According to SCAN, AgRhS₂ (space group No. 166) has a calculated band gap E_g of 1.06 eV. At the r2SCAN+D3(BJ) level, As₂Cd₂O₈Sr (space group No. 148) shows a calculated band gap E_g of 2.73 eV. According to hybrid DFT (HSE06), ordered In₀.₅Ga₀.₅Te (space group No. 123) (at 6 GPa) has a calculated band gap E_g of 0.00 eV. At the WC level, Co₂NiRu₅ (space group No. 139) shows a calculated band gap E_g of 0.00 eV.